Computed values

formula & symmetry & case & theory & result \\
\hline
Ba₂Rh₂N₃F₃ & #42 & - & r2SCAN & density of states within about 0.2 eV of the Fermi energy 0.404 states/eV per atom \\
TiMoTe₄ & #187 & +2% strain along the [1-100] axis, no transverse cell relaxation & rev-vdW-DF2 & density of states within about 0.2 eV of the Fermi energy 0.327 states/eV per atom; elastic strain energy 2.771 meV atom⁻¹; longitudinal stress in uniaxial tension (+) or compression (−) 1.825 GPa \\